DFT results

r2SCAN gives La diffusion via vacancies in trigonal C1 Ta2 (P-3m1) (on Ta's site, paired with a vacancy of Ta) a μ(La) at the transition state of 0 Bohr magnetons, a transition-state relaxation volume of 7.6 Å³, a nearest lanthanum-carbon distance at the transition state of 2.47 Å and a nearest lanthanum-tantalum distance at the transition state of 2.85 Å.
r2SCAN gives La diffusion via vacancies in tetragonal Al3 Nb1 (I4/mmm) (on Al's site, paired with a vacancy of Al) a μ(La) at the transition state of 0 Bohr magnetons, a transition-state relaxation volume of 15.9 Å³, a nearest lanthanum-niobium distance at the transition state of 2.69 Å and a nearest lanthanum-aluminum distance at the transition state of 2.82 Å.